crystal & system & functional & kinetic energy of the SiF3 along the normal (at 17.8 fs) [eV] & kinetic energy of the SiF3 along the normal (at 37.3 fs) [eV] & kinetic energy of the SiF3 along the normal (at 59.8 fs) [eV] & kinetic energy of the SiF3 along the normal (at 91.3 fs) [eV] & kinetic energy of the SiF3 along the normal (at 140.8 fs) [eV] \\
\hline
slab of Si(100)-(2×1) with each dimer atom capped by one H and HF subsequently added at an areal density of 2.5 nm⁻² & recoil ejection of SiF3 from the surface, T = 0 K, supercell area 1.18 nm², one trajectory following a 4.07 eV outward normal recoil of the whole SiF3 species, with its Si atom 0.93 Å deeper than the topmost atom and 1 Si–Si bond to the surface & r2SCAN molecular dynamics & 3.47 & 2.51 & 1.59 & 0.74 & 0.30 \\